- beta-gallium oxide, Zn_Ga–H_i pair, Ga site with O coordination number 4 and average bond distance 1.84 Å, supercell moment 1 μB for charge +1, 0 μB for charge 0: DD-r2SCAN (remark: the host also self-traps holes; such values missed their lab check) E_em for hole capture at q = 0 (vertical, if radiative) 0.23 eV, E_abs for hole photoemission to the valence band from q = +1 (vertical) 2.85 eV
- w-aluminum nitride, Be_Al–V_N pair, spin-polarized, total moment 0 μB at charge state +2 and 1 μB at charge state +1: DD-r2SCAN + one-dimensional multiphonon theory with HSE06 coupling (remark: such values missed their lab check badly, and real capture can be far faster) hole capture cross section by direct multiphonon emission at 300 K for the defect in charge state +1 5.6e-21 cm²
- (101)-oriented alpha-cristobalite SiO2 with 4.9 Q3 Si-OH surface sites per nm², band of the O-H stretch of weakly hydrogen-bonded OH bonded to Si (3 modes per cell) at the reacting site after the step O-SiMe3* + WF6 → O-WF5* + SiMe3F (earlier: SiMe3(NMe2) binds at O-H and loses NMe2 as HNMe2), lateral cell size 1.6 nm²: r2SCAN+rVV10 (remark: the product may have lower forms) mean bond length ⟨r⟩ of the stretching bonds 0.965 Å, bond-projected interatomic force constant in Cartesian coordinates 48.4 eV/Å², H···F/O H-bond length 2.45 Å
- a-In–Ga–Zn–O with cation ratio In:Ga:Zn = 1:3:6, H that isn't a hydroxyl's at an O vacancy holding one H (charge 0; with one electron trapped on metals): LAK on r2SCAN geometries (remark: not checked against measurements; a learned potential made the glass; such forms are almost never the stable ones; some sites may ionize in a larger cell) ¹H isotropic hfc, mean over 5 sites where it bonds to 1 In and 1 Zn 68 MHz, ¹H A_iso, averaged over the 7 sites where it is bonded to 2 Zn 62 MHz
- the reaction Ru(C2H5)Cp(CO)2(g) + 14 H2O(g) → Ru(s) + 7 CO2(g) + 2 CO(g) + 19 H2(g): CCSD(T) with measured sublimation enthalpies enthalpy change of the reaction at 298 K 6.95 eV
- H adsorbed on clean ZrN(100), coverage 9.5 nm⁻², lateral cell area of 0.84 nm²: RPBE//r2SCAN+rVV10 work function 4.49 eV, work function change relative to the unmodified surface 2.37 eV
- 4H-silicon carbide, S_C–Ti_Si pair, 4H polytype, charge 0, spin 1, on the quasi-cubic site of C and the quasi-cubic site of Si, about C3v symmetry, nucleus: Si with 4 C at 1.81 to 1.91 Å, 3.17 Å from the atom with the most spin, mean of 6 alike: r2SCAN on HSE06 geometries (remark: the isotropic part lacks core polarization) A_iso(²⁹Si) -7.40 MHz, anisotropic HF interaction constant b for ²⁹Si (defined by A∥ = a + 2b) -0.42 MHz
- a-In–Ga–Zn–O with cation ratio In:Ga:Zn = 2:3:1, In atom (with a share of the trapped electrons; neighbours O at 2.11, 2.21, 2.23, 2.37 and 2.38 Å; nearest metal In at 2.80 Å; 4.42 Å from the defect) at an O vacancy holding one H (charge -1; as H on metal; the missing O was bonded to 3 In and 1 Ga; nearest metals Ga at 2.0 Å, In at 2.3 Å, In at 2.3 Å, In at 2.4 Å and Ga at 2.8 Å): LAK ΔSCF on r2SCAN geometries (remark: not checked against measurements; a learned potential made the glass; it may ionize in a larger cell; metals trap two of the electrons, and in HSE06 such forms are almost never as stable as charge +1; includes a lasting rearrangement of the glass; without the cell's charged background, about 0.2 eV higher per unit of positive charge) core-electron binding energy shift ΔCEBE of In 3d from the In mean in the defect-free film -0.74 eV
- P3̅m1 HfS2 with N at 3.1×10²⁰ cm⁻³ on 1.04% of S sites, periodically doped bulk layered solid, neutral dopants, cell held at the pristine r2SCAN+rVV10 size and shape, no spin-orbit interaction: r2SCAN on r2SCAN+rVV10 geometries (remark: not checked against measurements) number of mobile holes per impurity atom 1
- cassiterite (tin dioxide), Mg_Sn defect, spin-polarized, total moment 2 μB at charge state 0 and 1 μB at charge state -1: r2SCAN + one-dimensional multiphonon theory with HSE06 coupling (remark: the spin is unsure; a lower electronic state was found; depends on the cell's size; such values missed their lab check badly, and real capture can be far faster) hole capture cross section by direct multiphonon emission at 300 K for the defect in charge state -1 7.4e-15 cm²
- dititanium nitride in P42/mnm, tetragonal, Fe_Ti defect, chemical potentials bounded by the elemental phases or spontaneous vacancy formation, competing compounds not considered: PBEsol on r2SCAN geometries (remark: not checked against measurements) solution energy of Fe under Ti-rich conditions, relative to bulk Fe 2.16 eV, solution energy of Fe under N-rich conditions, relative to bulk Fe -0.05 eV
- SiO2 over Si3N4, Si atom (bonded to 3 O at 1.61 to 1.65 Å and 1 Si at 2.43 Å; 1.3 Å from the defect's centre; 5.3 Å into the amorphous SiO2 from the other interface) at an O vacancy (charge 0; 5.2 Å into the amorphous SiO2 from the interface) in a stack: PBEsol ΔSCF on HSE06 geometries (remark: atoms' shifts narrowly missed their lab check; one small model of the interface; the frozen core made Si's shifts 12% too large in test molecules; includes this model's interface dipole) Si 2p BE shift (reference: mean peak position inside the amorphous Si3N4, defect absent) 0.87 eV, initial-state contribution to the Si 2p core-level shift relative to the mean line position inside defect-free amorphous Si3N4 0.29 eV, core-hole relaxation contribution to the Si 2p chemical shift vs. the defect-free a-Si3N4 interior average 0.58 eV
- WBr5* → WBr4* + Br* on tetragonal WSi2(112), Si-terminated, 4.8 CH3 nm⁻² precoverage, simulation cell of 1.24 nm² in the surface plane: RPBE//rev-vdW-DF2 (remark: the surface itself rearranges; the layer rearranges into a higher form than its reference, and a lower one may exist; any barrier to entering the layer is left out) E_TS relative to the gas-phase reactant 2.79 eV
- Hf(NH2)F3(a) → Hf(NH2)F2(a) + F(a) on HfN(100)-Hf/N: harmonic transition-state theory on optB88-vdW//rev-vdW-DF2 (remark: the same calculation in rev-vdW-DF2 missed its lab check on barriers) base-10 logarithm of the forward reaction rate constant in s⁻¹ at 200 °C 0.3, base-10 logarithm of the forward reaction rate constant in s⁻¹ at 300 °C 2.6, base-10 logarithm of the forward reaction rate constant in s⁻¹ at 400 °C 4.2, log10 k_b (s⁻¹ per site, unit coverages) at 300 °C 5.8
- titanium-doped Si3Ge (P-4m2) containing 7.5×10²⁰ cm⁻³ of substitutional Ti_Ge (6.25% of that sublattice), ordered alloy, neutral dopants in a periodic supercell, undoped r2SCAN lattice parameters, -42m site symmetry: DFT (r2SCAN) (remark: not checked against measurements) mean NN distance d_NN of Ti 2.502 Å, displacement Δr of Ti relative to the host lattice site 0.00 Å, mean bond distance between the atom to be replaced and its first neighbours in the perfect host crystal 2.396 Å
- HfZrO4 in Pc, F on O's site next to Sr on Hf's site, polar orthorhombic phase, Hf and Zr in alternate (001) planes, charge 0, spin 1/2, on the O site with 2 Hf and 1 Zr at a mean 2.11 Å, about C1 symmetry, nucleus: Zr with 7 O at 2.06 to 2.21 Å, 3.18 Å from the atom with the most spin: PBEsol on HSE06 geometries (remark: this charge is never the stable one; the defect's images may have set the spin's place; the isotropic part lacks core polarization) axial hyperfine parameter b of ⁹¹Zr (defined by A∥ = a + 2b) 0.28 MHz